{"formula": "CuBi3", "sg": "R-3m", "xc": "r2SCAN+rVV10", "crystallographic density Dx [g/cm3]": 10.61, "energy relative to the most stable decomposition products [meV atom⁻¹]": 179, "cohesive energy [eV per atom]": 2.76, "density of states at the Fermi level [per eV per atom]": 0.48}
{"formula": "HBO2", "sg": "Iba2", "xc": "r2SCAN+rVV10", "ΔEf [eV per atom]": -2.00, "measured": "HBO2 (III, Pnma): formation enthalpy = -188.7 kcal/mol (298.15 K)"}
{"formula": "Bi2CoO5", "sg": "Cmc2_1", "xc": "r2SCAN+U+rVV10", "magnetic moment per atom [μB per atom]": 0.00}
{"formula": "Co15Ni2Pd", "sg": "P-31m", "case": "double counting: fixed, bands: r2scan, kelvin: 600", "xc": "r2SCAN+DMFT at 600 K with a fixed double counting, paramagnetic", "energy gap from paramagnetic DMFT [eV]": 0.0, "largest PM-state long-lived site magnetic moment along one axis calculated with DMFT [μ_B]": 0.78, "largest unscreened (instantaneous) local moment along one axis within DMFT [μ_B]": 1.59}